r2SCAN with hybrid band edges gives an a-Si₀.₈B₀.₂O₁.₆₃N₀.₁₈/GaN gate stack (remark: a learned potential made the glass; this method failed a lab check: barrier for electrons) an electron tunneling barrier of 3.89 eV.
r2SCAN predicts that hafnium nickel silicide (Hf₃NiSi₃) (space group C2/m) has a mass density of 10.13 g cm⁻³, an energy above the lowest-energy combination of other phases of -3 meV per atom, a cohesive energy of the solid of 6.28 eV/atom and a DOS(EF) of 0.37 per eV per atom.
r2SCAN+rVV10 with HSE06 band edges predicts that tetragonal BaTiO₃(110) covered by tetragonal CuBSe₂(101) has a valence band discontinuity ΔEv (positive if higher in CuBSe₂) of 2.95 eV and a conduction band discontinuity ΔEc (positive if higher in CuBSe₂) of 2.01 eV.
r2SCAN+rVV10 predicts that scheelite HfGeO₄(001)/cubic CaO(100) has a work of interfacial separation of 0.972 J m⁻², a shortest interatomic distance across the interface of 2.38 Å and an interfacial dipole of 0.703 eV.
r2SCAN predicts that MgTa deposited on a-HfO₂ (remark: a learned potential made the glass; this method failed a lab check: effective work function on HfO₂) has a gate electrode EWF of 3.24 eV.
r2SCAN+rVV10 predicts that tetragonal FeNi(001)/hexagonal NiSb(101̄0) has a work of interfacial separation of 2.51 J m⁻², a shortest interatomic distance across the interface of 2.43 Å and a V_CPD of -0.255 eV.
r2SCAN+rVV10 gives orthorhombic Sb₂S₃(100)/orthorhombic BaB₂Se₆(001) a work of interfacial separation of 0.222 J m⁻², a shortest interatomic distance across the interface of 3.47 Å and an interfacial dipole of 0.0181 eV.
r2SCAN+rVV10 gives Pm-3m BaSnO3(100) on Pa-3 RuTe2(100) a work of interfacial separation of 0.534 J m⁻², a shortest interatomic distance across the interface of 2.66 Å and an interfacial dipole of 0.0363 eV.